Computed values

Formula, Case, Method, Remark, "d_min(Ga_ads···O_surf), nonbonded [angstrom]", Largest-magnitude change in Ga-C bond length on adsorption (signed) [angstrom]
"GaMe3 adsorbed on 4H-SiC(0001), with one OH on each top Si atom", "molecular adsorbate, areal density 1.02 nm⁻²", r2SCAN+rVV10, an idealized termination, 2.61, 0.013